Computed values

We ran r²SCAN on a (1 1 1) slab of La$_3$Sn in Pm$\bar{3}$m and found that its r2SCAN molecular adsorption energy of NH$_3$ is -0.69 eV.
When a (10$\bar{1}$0) slab of Zr$_2$SbP in P6$_3$/mmc is calculated with r²SCAN, the r2SCAN molecular adsorption energy of NH$_3$ is -1.17 eV.
We ran r²SCAN on a (0 4 1) slab of Sc$_4$O in Cmce and found that its r2SCAN molecular adsorption energy of NH$_3$ is -1.00 eV.
We ran r²SCAN on a (10$\bar{1}$2) slab of Mg$_2$VO$_3$ in P$\bar{3}$m1 and found that its r2SCAN molecular adsorption energy of NH$_3$ is -0.86 eV.
We ran r²SCAN on a (1 1 1) slab of Li$_3$Ca$_2$ in Fdd2 and found that its r2SCAN molecular adsorption energy of NH$_3$ is -0.81 eV.
When a (1 5 1) slab of LaSn$_2$ in Cmmm is calculated with r²SCAN, the r2SCAN molecular adsorption energy of NH$_3$ is -0.88 eV.
We ran r²SCAN on a (1 0 0) slab of EuSbO$_4$ in P2$_1$/c and found that its r2SCAN molecular adsorption energy of NH$_3$ is -0.92 eV.
We ran r²SCAN on a (1 0 1) slab of La$_3$ZnO in Imma and found that its r2SCAN molecular adsorption energy of NH$_3$ is -0.78 eV.
When the (10-11) surface of BaCuGa in P-6m2 is calculated with r²SCAN, the r2SCAN molecular adsorption energy of NH$_3$ is -0.58 eV.
We ran r²SCAN on a (1 1 1) slab of Pr$_3$Sn in Pm$\bar{3}$m and found that its r2SCAN molecular adsorption energy of NH$_3$ is -0.76 eV.
We ran r²SCAN on the (101) surface of AgZn2Al in Pmm2 and found that its r2SCAN molecular adsorption energy of NH$_3$ is -0.81 eV.
We ran r²SCAN on the (210) surface of NbMnP in Pnma and found that its r2SCAN molecular adsorption energy of NH$_3$ is -1.18 eV.
When a (0 0 1) slab of Y$_5$SiTe$_4$ in I4/m is calculated with r²SCAN, the r2SCAN molecular adsorption energy of NH$_3$ is -1.04 eV.
When a (2 0 1) slab of ScCoSi in Pnma is calculated with r²SCAN, the r2SCAN molecular adsorption energy of NH$_3$ is -1.17 eV.
When a (0 0 1) slab of Sc$_5$GeS$_4$ in I4/m is calculated with r²SCAN, the r2SCAN molecular adsorption energy of NH$_3$ is -0.93 eV.
When a (10$\bar{1}$4) slab of Sc$_2$AsS in R$\bar{3}$m is calculated with r²SCAN, the r2SCAN molecular adsorption energy of NH$_3$ is -0.94 eV.
When a (0 0 1) slab of Cu$_{14}$ZnIn in P4/mmm is calculated with r²SCAN, the r2SCAN molecular adsorption energy of NH$_3$ is -0.53 eV.
When the (110) surface of Cu12As4S13 in I-43m is calculated with r²SCAN, the r2SCAN molecular adsorption energy of NH$_3$ is -0.94 eV.
We ran r²SCAN on a (1 1 0) slab of Hf$_4$Co$_7$Ge$_6$ in Im$\bar{3}$m and found that its r2SCAN molecular adsorption energy of NH$_3$ is -1.24 eV.
When the (131) surface of GdSn2 in Cmcm is calculated with r²SCAN, the r2SCAN molecular adsorption energy of NH$_3$ is -1.08 eV.
We ran r²SCAN on a (1 1 0) slab of Heusler Cu$_2$TiAl and found that its r2SCAN molecular adsorption energy of NH$_3$ is -1.32 eV.
When a (1 3 1) slab of LaCoGe$_2$ in Cmcm is calculated with r²SCAN, the r2SCAN molecular adsorption energy of NH$_3$ is -0.84 eV.
We ran r²SCAN on the (011) surface of Er6CoTe2 in Amm2 and found that its r2SCAN molecular adsorption energy of NH$_3$ is -0.87 eV.
When the (010) surface of Mn2Co3Ga in Cmmm is calculated with r²SCAN, the r2SCAN molecular adsorption energy of NH$_3$ is -0.77 eV.